When Bi4Al7CrO18 in P2 is calculated with r²SCAN (remark: the magnetic order is undecided), the magnetic moment is 0.10 μB/atom.
We ran r2SCAN+U on MnSnI4 in C2/m and found that its magnetic moment is 0.00 μB/atom.
We ran r²SCAN on MnCu4 in I4/m and found that its magnetic moment is 0.81 μB/atom.
We ran r²SCAN on AlZr6N3 in P21/m and found that its magnetic moment is 0.00 μB/atom.
When Na4(O2)3 in Cc is calculated with HSE06, the magnetic moment is 0.10 μB/atom.
We ran HSEsol on Mg15HgTe8S8 in C2 and found that its magnetic moment is 0.00 μB/atom.
We ran r2SCANh on Hg3ZnSe4 in I-42m and found that its magnetic moment is 0.00 μB/atom.
When Ca4Cd3Pb in I4/mmm is calculated with r2SCAN+rVV10, the magnetic moment is 0.00 μB/atom.
When ZrTiC in Imma is calculated with r²SCAN, the magnetic moment is 0.00 μB/atom.
When Ce5CO4 in I4/m is calculated with r²SCAN (remark: the magnetic order is undecided), the magnetic moment is 0.00 μB/atom.
We ran r²SCAN on Cu6Al5 in Cmm2 and found that its magnetic moment is 0.00 μB/atom.
We ran r²SCAN on ordered Ba0.5Ca1.5PbO4 in Pm and found that its magnetic moment is 0.00 μB/atom.
When theta-TaN is calculated with PBEsol, the magnetic moment is 0.00 μB/atom.
We ran r2SCAN+rVV10 on As4Se4 in P21/c and found that its magnetic moment is 0.00 μB/atom.
We ran r2SCANh on ordered Ga0.75Al0.25Nb3O9 in Cm and found that its magnetic moment is 0.00 μB/atom.
We ran r²SCAN on LaNi6Si4 in P-6m2 and found that its magnetic moment is 0.00 μB/atom.
We ran r²SCAN on RuRh in P-6m2 and found that its magnetic moment is 0.00 μB/atom.
When LaInO in P4/nmm is calculated with r2SCAN+rVV10, the magnetic moment is 0.00 μB/atom.
We ran PBEsol on Sb2O(SO4)2 in P41212 and found that its magnetic moment is 0.00 μB/atom.
When Y16InSi31 in Fmm2 is calculated with r²SCAN, the magnetic moment is 0.00 μB/atom.
We ran r2SCAN+rVV10 on Bi2W3O10(TeO3)2 in C2/c and found that its magnetic moment is 0.00 μB/atom.
We ran r2SCAN+U on Gd2MoO6 in I41/acd and found that its magnetic moment is 0.00 μB/atom.
We ran r2SCAN+rVV10 on Na6BeO4 in P63mc and found that its magnetic moment is 0.00 μB/atom.
When Ni5Si2 in Cccm is calculated with r²SCAN, the magnetic moment is 0.00 μB/atom.
We ran r²SCAN on YSbO4 in P-1 and found that its magnetic moment is 0.00 μB/atom.
When CdBe2Se3 in Fdd2 is calculated with HSE06, the magnetic moment is 0.00 μB/atom.
We ran r²SCAN on Sr17MnCu18P18 in P3m1 (remark: the magnetic order is undecided) and found that its magnetic moment is 0.00 μB/atom.
We ran r²SCAN on FePd2Au in P4/mmm and found that its magnetic moment is 0.97 μB/atom.
When ZrVO4 in P2/c is calculated with r2SCAN+rVV10 (remark: the magnetic order is undecided), the magnetic moment is 0.17 μB/atom.
When Ba4Nb2WO12 in R3m is calculated with r²SCAN, the magnetic moment is 0.00 μB/atom.
We ran r²SCAN on perovskite YbVO3 and found that its magnetic moment is 0.20 μB/atom.
When Sr2Ca2Bi2S in I4/mmm is calculated with r2SCAN+rVV10, the magnetic moment is 0.00 μB/atom.